Calculated properties

- Ge segregant at the coincidence interface between Cu(111) and β-Si3N4(0001), minimum-energy site, areal solute density 1/0.50 nm⁻², commensurate 9:1 surface cells, θ = 0°, ε(Si3N4) = -0.3%, -0.3%: r2SCAN (remark: an idealized interface, with no sites tried inside the Si3N4) shortest Ge-Cu distance from the solute 2.50 Å, Bader charge of the Ge solute -0.03 e, Voronoi volume of the Ge solute 13.2 Å³